First-principles data

The (11-20) surface of In2Al3P3Sb2 [R3m, rhombohedral] (film thickness 8.3 Å) was studied in HISS, where its calculated VBM–CBM gap equals 1.68 eV. Within HSE06, neutral H_i in YSc2Zn [P4mm, tetragonal] (32-atom supercell, referenced to the pure elements) (remark: doubtful: it includes the strain energy of another functional's geometry) is found to have a defect formation energy of -1.23 eV. Within HSE06, neutral H_i in Ru [R-3m, rhombohedral] (36-atom supercell, referenced to the pure elements) (remark: doubtful: it includes the strain energy of another functional's geometry) is found to have a defect formation energy of 0.13 eV. The (111) surface of Cu3Sn [Pm-3m, cubic] (film thickness 8.8 Å) was studied in rMS-RPBEl, where its density of states within about 0.2 eV of the Fermi energy equals 0.433 states/eV per atom. Within r2SCAN, a neutral N vacancy (site 3 of 3) in Ta3V2N5 [P-6m2] (40-atom cell, from the pure elements) is found to have a defect formation energy of 4.90 eV. AgCu4 [P4/mmm] was studied in r2SCAN, where its unit-cell parameter a equals 2.703 Å, its c-axis length equals 17.31 Å, its mass per unit volume equals 9.507 g cm⁻³, its mean nearest-neighbor separation equals 2.553 Å and its minimum nearest-neighbour distance equals 2.488 Å. S_O in Ba2UCoO6 [Fm-3m, cubic] (1 of 24 replaced) was studied in r2SCAN, where its net spin magnetization integrated over the cell equals 12 μB and its highest spin magnetic moment among all atomic sites equals 2.518 μB. Neutral Ga_Al (site 2 of 2) in GaAl3As4 [I-42m, tetragonal] (32-atom supercell) was studied in r²SCAN0 (remark: doubtful), where its calculated largest eigenvalue gap in the neighborhood of the Fermi level equals 2.873 eV. When undoped Ga0.25Al0.75As (alloy, F-43m) is measured, the band gap is 2.0 eV (300 K, indirect, Schottky barrier photoresponse). The (110) surface of ScAu2Al [Fm-3m, cubic] (film thickness 4.6 Å) was studied in PBEsol, where its vacuum work function equals 4.12 eV. Ni_Cu in Ti6RhCu [Fmmm, orthorhombic] (1 of 4 replaced) was studied in MACE-MPA-0 (machine-learned potential), where its ΔE_sub equals -0.61 eV. V4FeGe3 [I4/mcm] was studied in BEEF-vdW (remark: doubtful: it includes the strain energy of another functional's geometry), where its heat of formation equals -0.28 eV per atom. Within r2SCAN, a neutral Se vacancy (site 4 of 4) in Zn3SSe2 [Cm] (36-atom cell, from the pure elements) is found to have a defect formation energy of 3.76 eV. Sc_Ca in Ca2YPt9 [C2/m, monoclinic] (1 of 6 replaced) was studied in r2SCAN, where its unit-cell parameter a equals 9.246 Å, its cell parameter along the b axis equals 5.338 Å, its c-axis length equals 9.370 Å, its mean distance between the dopant and its 16 nearest neighbours equals 3.186 Å and its volumetric strain based on volume per atom equals -0.541 %. Within BEEF-vdW, Nb_Zr in YZrN2 [R-3m, rhombohedral] (1 of 7 replaced) is found to have a density of states within about 0.4 eV of the Fermi energy of 0.244 states/eV per atom. Neutral Va_Ba in Ba2CdSe2F2 [P-4m2, tetragonal] (28-atom supercell, referenced to the pure elements) was studied in r2SCAN, where its defect formation energy equals 7.83 eV. Within PBEsol, ScMn6Sn6 [P6/mmm, hexagonal] (remark: doubtful: the average over energy may be far from the value at the Fermi level itself, and can even change the other way) is found to have a density of states within about 0.4 eV of the Fermi energy of 0.583 states/eV per atom and a spin polarisation of the electronic states near the Fermi level of -7.96 %. Cd2HgZn2Se5 [R3m, rhombohedral] was studied in MACE-MPA-0 (machine-learned potential), where its compression modulus equals 45 GPa. Within r2SCAN, the (110) surface of anti-rutile Ti2N (film thickness 10.4 Å) is found to have a vacuum work function of 3.60 eV. Sc_Co in TlCoF6 [R-3, rhombohedral] (1 of 4 replaced) was studied in r2SCAN (remark: doubtful: the cell's symmetry or starting geometry may have kept it from a lower structure), where its ΔE_sub equals -9.18 eV. Within vdW-DF-cx, Ca3LaPt8 [P1, triclinic] is found to have a density of states within about 0.4 eV of the Fermi energy of 0.588 states/eV per atom. Within SevenNet-l3i5 (machine-learned potential), a neutral Mn vacancy in MnPdP [P-62m] (27-atom cell, from the pure elements) is found to have a defect formation energy of 0.04 eV. Within r²SCAN+D4, LiTlCl4 [C2/m, monoclinic] (remark: doubtful) is found to have a directionally averaged hole effective mass (harmonic mean) of 3.268 mₑ. TiFe3Al2 [P4/mmm, tetragonal] was studied in PET-OMat-S (machine-learned potential), where its second-order elastic constant C44 equals 97.32 GPa, its Poisson's ratio (Voigt–Reuss–Hill average) equals 0.273, its speed of sound (longitudinal, polycrystalline) equals 6.730 km/s, its speed of sound (shear waves, polycrystal) equals 3.759 km/s and its Debye characteristic temperature from elastic data equals 540.0 K. A (10-10) film of Ta2Nb (about 12 Å thick ({211} on the underlying cubic axes), with V for the outermost Ta) was studied in r2SCAN, where its total magnetic moment per atom equals 0.52 Bohr magnetons per atom.